Calculated properties

At the WC level, CsTlTiF6 (P3m1, trigonal) (remark: doubtful: it includes the strain energy of another functional's geometry) shows a formation energy from the elements of -3.0 eV/atom.

According to PET-OMat-S (machine-learned potential), CuPt3Al12 (Im-3m, cubic) has a transverse sound velocity v_t of the polycrystalline aggregate of 1.928 km s⁻¹ and a θ_D^el of 263.3 K.

According to PBE+D3(BJ), I replacing Te in W2Se3Te (P3m1, trigonal) (substituted fraction x = 1/4) has a unit-cell edge length a of 3.324 Å, a length of lattice vector c of 13.04 Å, an average nearest-neighbor distance at the 3-coordinate dopant site of 2.757 Å and a relative change in volume per atom of -0.377 %.

According to PBEsol, rock salt MgO (001) (d_slab = 4.2 Å) has an EA of 1.9 eV. As measured, MgO (Fm-3m) has an electron affinity of 1 eV.

At the r2SCAN+D4 level, a neutral H interstitial in Ba4ICl7 (Pm, monoclinic) (24-atom supercell) (remark: doubtful: differences from other cells or methods may come from unequal k-meshes, smearings or other settings) shows a largest on-site spin moment of 0.642 μ_B.

According to PBE, a neutral Ta vacancy in TaRu3 (Pm-3m) (32-atom cell) has a density of states within about 0.4 eV of the Fermi energy of 1.133 states/eV per atom.

At the optB88-vdW level, a neutral vacant Ta site in ferroelectric LiTaO3 (R3c, rhombohedral) (40-atom supercell) shows a cell spin magnetic moment of 5 μ_B and a largest on-site spin moment of 0.815 μ_B.

At the PBE level, a neutral vacant Si site (site 2 of 2) in HfSnSi2O8 (I-4m2, tetragonal) (36-atom supercell) shows an average displacement of first-nearest-neighbor atoms away from the defect site of 0.179 Å and a greatest distance moved by any host atom of 0.487 Å.

According to PBEsol, a 2D sheet of Cr2O2BrCl has an EA of 4.7 eV.

At the PBE level, RuRh (11-20) (R-3m, rhombohedral) (d_slab = 4.0 Å) shows a vacuum work function of 4.3 eV.

At the PBEsol+U level, layered perovskite Sr2RuO4 shows a density of states within about 0.4 eV of the Fermi energy of 0.488 states/eV per atom.

According to PBE+D3(BJ), a 2D sheet of 4H-SnSe2 (P63mc, hexagonal) (5-layer) (remark: doubtful) has an EA of 5.4 eV. In experiments on SnSe2 (P-3m1), the electron affinity is 5.18 eV (n-type).

According to revPBE, fcc Au has a density of states within about 0.2 eV of the Fermi energy of 0.287 states/eV per atom and a mean Fermi speed of 13.64 10⁵ m/s.

According to PET-OMat-S (machine-learned potential), In4GaP5 (100) (Imm2, orthorhombic) (d_slab = 6.1 Å) has a specific surface energy of 0.6 J m-2.

At the PBE level, the (100) surface of LiCuBr2 (Pmn21) (8.0 Å film) shows an EA of 3.0 eV.

According to PBEsol, MnFe2Ni3 (001) (P2/m, monoclinic) (d_slab = 6.1 Å) has a density of states within about 0.2 eV of the Fermi energy of 1.182 states/eV per atom, a spin polarization near the Fermi level of -34.06 % and a largest on-site spin moment of 2.819 μ_B.